HgTi3N2 (P63/mmc); DFT (r2SCAN); enthalpy of formation: -1.40 eV/atom
ordered In0.875Al0.125As (F-43m); DFT (r2SCAN); enthalpy of formation: -0.41 eV/atom
cubic antiperovskite Li3OBr; DFT (r2SCAN); enthalpy of formation: -1.85 eV/atom
Li2 Si1 Te4 Zn1 (I-4); r2SCAN+rVV10; enthalpy of formation: -0.61 eV/atom
K2ZnTe2 (Ibam); r2SCAN+rVV10; enthalpy of formation: -1.03 eV/atom
Rh1 Si1 Zr4 (P4/mcc); DFT (r2SCAN); enthalpy of formation: -0.67 eV/atom
Cu3 Ga1 Pt4 (Pmmm); DFT (r2SCAN); enthalpy of formation: -0.35 eV/atom
MnNi5As (P4/mmm); r2SCAN+rVV10; enthalpy of formation: -0.18 eV/atom
Pd2 Sr3 (I4/mmm); r2SCAN+rVV10; enthalpy of formation: -0.43 eV/atom
InSeBr (P21/c); r2SCAN+rVV10; enthalpy of formation: -0.84 eV/atom
Cs2ZnSnTe4 (I-42m); r2SCAN+rVV10; enthalpy of formation: -0.80 eV/atom
Ag1 Bi1 S1 (Pnma); r2SCAN+rVV10; enthalpy of formation: -0.08 eV/atom
Bi4 O9 Zn1 (P2/c); hybrid DFT (HSE06); enthalpy of formation: -0.93 eV/atom
Bi1 O2 (C2/c); DFT (r2SCAN); enthalpy of formation: -1.10 eV/atom
Cd1 Cu2 Se2 Si1 Te2 (Fmm2); r2SCAN+rVV10; enthalpy of formation: -0.31 eV/atom
As3 In5 S3 (Pmm2); DFT (r2SCAN); enthalpy of formation: -0.52 eV/atom